r2SCAN+rVV10 run on clean β-Si₃N₄(101̄0) with an adsorbed Cl atom, θ = 0.76 nm⁻² finished: d_min(Cl_ads-Si_surf) = 2.04 Å
rev-vdW-DF2 run on adsorbed Cl atom on Co/Si-terminated CoSi(100) in the presence of preadsorbed Si (16.6 atoms nm⁻²), 1.56 nm² of surface per periodic cell (remark: the surface itself rearranges; the layer rearranges into a lower form than its reference) finished: d_min(Cl–Si), adsorbate Cl to surface Si = 2.09 Å